Calculated properties

crystal; symmetry; system; functional; remark; result
Co3Pd; P-6m2; spin-paired calculation; MS0; -; "density of states N(E) averaged over approximately EF ± 0.2 eV 2.424 states/eV per atom; Fermi velocity averaged over the Fermi surface 1.961 10⁵ m/s; ΔE vs. the FM-initialized calculation 706.2 meV per Co atom"
F; I-43m; -; DFT (LDA); -; cell volume per atom 16 Å³ per atom
Cs4RbLiO2Se; P4/mmm; -; optB88-vdW; -; computed Eg 0.8 eV
Ba3ZrTi2O9; Amm2; -0.5% biaxial strain parallel to (001); DFT (PBEsol); -; "lattice parameter along the a axis 4.042 Å; length of lattice vector b 5.679 Å; lattice constant c 17.18 Å; theoretical density 6.257 g/cc; mean nearest-neighbour distance 2.136 Å; minimum first-shell distance around Ti 1.918 Å"
Na2BePbP2; P3m1; -; MN12-SX; -; computed minimum direct band gap 1.407 eV
TaNbW6; P4/mmm; -; DFT (LDA); doubtful: it includes the strain energy of another functional's geometry; ΔHf -0.1 eV per atom
Sr2NiI; P21/m; -; DFT (PBEsol); -; density of states N(E) averaged over approximately EF ± 0.2 eV 0.592 states/eV per atom
Ni3CoPt4; C2/m; -; PET-OMat-S (machine-learned potential); -; ΔHf -0.1 eV per atom
AsOF; P21; starting from the P1 structure; DFT (LDA); -; computed Eg 3.6 eV
LaAg2Ga2; I4/mmm; -; DFT (PBEsol); -; cell volume per atom 20 Å³ per atom
BNH2; P43212; at 1.5 GPa; DFT (LDA); -; average electron effective mass 1.35 m0
InScO3; R3m; -; DFT (PBEsol); -; lowest Γ-point phonon frequency excluding acoustic modes (imaginary reported as negative) 109.6 cm-1
Ca2Ti2SnO8; C2/m; +3% uniaxial strain along [001], other dimensions held; DFT (PBEsol); -; computed minimum direct band gap 3.052 eV
MnFe2MgN; P4/mmm; -; sX-LDA; -; maximum local spin moment 3.933 μB
ordered NiGe1.5Si0.5; Aem2; at 1.5 GPa; DFT (PBEsol); -; computed Eg 0.0 eV
K2NiF4-type Ca2GeO4; I4/mmm; -0.75% biaxial strain parallel to (100); DFT (PBEsol); -; "directional harmonic mean hole mass ⟨1/mh*⟩⁻¹ 1.210 m0; median optical transition energy 8.996 eV; energy difference ΔE with respect to the unstrained lattice 1.552 meV atom⁻¹; average in-plane stress (σxx + σyy)/2 (tensile > 0) -2.522 GPa"
V2NbB4; Immm; -; PET-OMat-S (machine-learned potential); -; cell volume per atom 9 Å³ per atom
Zr3AlC; Pm-3m; -1% biaxial strain parallel to (001); DFT (r2SCAN); -; "theoretical density 5.713 g/cc; mean nearest-neighbour distance 2.429 Å; minimum first-shell distance around Zr 2.237 Å; largest Zr–ligand distance in the first coordination shell 2.270 Å; strain perpendicular to the (001) plane 0.492 %"
Na6AsPS8; Pm; -1% uniaxial strain along [001]; DFT (PBEsol); -; computed Eg 2.2 eV
Cs2InCrBr6; Fm-3m; -; hybrid DFT (HSE06); not the ground state; magnetic moment per atom 0.3 μB per atom
ZrPt3S8; P-3m1; -; r²SCAN+D3(BJ); -; cell volume per atom 19 Å³ per atom
Ti4Co3IrAs4; P-43m; -; DFT (r2SCAN); -; cell volume per atom 15 Å³ per atom
TaNiB; Cmcm; at 2 GPa; hybrid DFT (HSE06); -; cell volume per atom 11 Å³ per atom
Cs2SnCl2At2; I4/mmm; at 2 GPa; PET-MAD-S 1.6 (machine-learned potential); -; cell volume per atom 40 Å³ per atom